{"compound": "orthorhombic B₄AlP₄As", "space_group": "No. 44", "method": "MACE-MPA-0 (machine-learned potential)", "Debye temperature ΘD from the average sound velocity [K]": 603.1}
{"compound": "rhombohedral Al4C3", "space_group": "R-3m", "method": "PBE", "electron band mass [m_e]": 0.35}
{"compound": "tetragonal WMoO₆", "space_group": "No. 123", "system": "at 8 GPa", "method": "PBEsol", "cell length a [Å]": 3.760, "c-axis lattice parameter [Å]": 7.518, "theoretical density [g/cc]": 5.872, "mean nearest-neighbour distance [Å]": 1.877, "minimum first-shell distance around O [Å]": 1.873, "longest O bond length in the first coordination shell [Å]": 1.886}
{"compound": "GeSb2S4", "space_group": "R3m", "system": "-1.6% biaxial strain in the (0001) plane", "method": "rev-vdW-DF2", "cell length a [Å]": 3.802, "c-axis lattice parameter [Å]": 38.41, "theoretical density [g/cc]": 4.603, "mean nearest-neighbour distance [Å]": 2.647, "minimum first-shell distance around S [Å]": 2.508, "longest S bond length in the first coordination shell [Å]": 2.901}
{"compound": "tetragonal Ba₂TiNbO₆", "space_group": "No. 123", "method": "PBEsol", "wavenumber of the lowest-lying optical phonon at the Brillouin zone centre (negative if imaginary) [1/cm]": 98.44}
{"compound": "vacancy-ordered double perovskite Cs2SnCl6", "space_group": "Fm-3m", "experiment": "band gap 3.9 eV (vacancy-ordered double perovskite)", "method": "PBE0@PBE", "computed minimum vertical band gap [eV]": 4.723}
{"compound": "CdHgZn2S4", "space_group": "P3m1", "system": "at 6 GPa", "method": "r2SCAN+D3(BJ)", "electron band mass [m_e]": 0.16}
{"compound": "orthorhombic WVO₄", "space_group": "No. 65", "system": "-2% uniaxial strain along [100]", "method": "PBEsol", "mean density of states in a window of roughly ±0.4 eV centred on EF [states/eV per atom]": 0.554, "maximum spin magnetic moment on a single atom [μB]": 1.236, "strain energy per atom [meV per atom]": 7.256, "uniaxial stress (+ tensile, − compressive) [GPa]": -10.61}
{"compound": "InGaS2", "space_group": "P3m1", "method": "LDA", "electron band mass [m_e]": 0.14}
{"compound": "In₃GaTe₂Se₂", "system": "two-dimensional crystal, +2% uniaxial strain in its plane, at right angles to a shortest lattice vector", "method": "HSE06", "electron affinity (EA) [eV]": 4.04}
{"compound": "tetragonal BaSrIrO₄", "space_group": "No. 107", "method": "PBE", "mean density of states in a window of roughly ±0.2 eV centred on EF [states/eV per atom]": 0.531}
{"compound": "monoclinic Ge₄SeTe₃", "space_group": "No. 12", "system": "at 8 GPa", "method": "r2SCAN", "cell length a [Å]": 13.27, "unit-cell parameter b [Å]": 4.004, "c-axis lattice parameter [Å]": 6.926, "theoretical density [g/cc]": 6.892, "mean nearest-neighbour distance [Å]": 2.791, "minimum first-shell distance around Se [Å]": 2.752}
{"compound": "monoclinic MgPt₃N₃F₃", "space_group": "No. 6", "system": "-3% biaxial strain in the (001) plane", "method": "PBE", "longest Pt bond length in the first coordination shell [Å]": 2.090, "(001) out-of-plane strain [%]": 1.319}
{"compound": "orthorhombic AlTaO₄ (aluminum orthotantalate)", "space_group": "No. 65", "system": "-1% biaxial strain in the (100) plane", "method": "PBEsol", "computed minimum vertical band gap [eV]": 1.759}
{"compound": "rhombohedral Na₅AuSb₂", "space_group": "No. 166", "method": "PBE", "electron band mass [m_e]": 0.39}
{"compound": "cubic RbI (rubidium iodide)", "space_group": "No. 225", "system": "on the lattice of KI", "experiment": "unstrained RbI (rocksalt, Fm-3m): band gap 6.1 eV", "method": "HSE06@PBE", "computed minimum vertical band gap [eV]": 5.028}